Simulation summary

At the rev-vdW-DF2 level, the reaction ZrCl2* + H* → ZrCl* + HCl* on Al-terminated D023-ZrAl3(110) shows a Zr-Cl distance in the transition state (breaking bond) of 4.15 Å, a Cl-H distance in the transition state (forming bond) of 1.32 Å, a magnitude of the transition state's imaginary frequency (rigid slab) of 20 cm-1, a net Bader charge on the adsorbate in the transition state of 0.42 e and a zero-point correction to the forward barrier of 0.00 eV.